compound  space group  method  hole mass (harmonic mean over directions) [m_e]
MgGe3O4  Amm2, orthorhombic  DFT-r2SCAN  1.365